Compound  Space group  System  Method  Remark  Electronic density of states at the Fermi energy, N(E_F) [states/(eV atom)]
VSi₂  P6₂22  random distribution of interstitial oxygen, c = 5.8/100 per lattice site, FM starting guess  r²SCAN on PBEsol geometries  the interstitials may not be on their most stable site; not fully relaxed; this functional tends to overestimate metals' moments  0.42